DFT results

| Crystal | Space group | System | Theory | Total net spin on carbon atoms [electrons] | Total net spin on magnesium atoms [electrons] | Total net spin on silicon atoms [electrons] | Total net spin on vanadium atoms [electrons] |
|---|---|---|---|---|---|---|---|
| 4H-SiC | P63mc | Mg on Si's site next to vanadium (V, which isn't a vacancy) on Si's site, 4H polytype, charge +1, spin 1, on the hexagonal site of Si and the quasi-cubic site of Si, about Cs symmetry | r2SCAN on HSE06 geometries | 1.86 | 0.09 | 0.06 | -0.01 |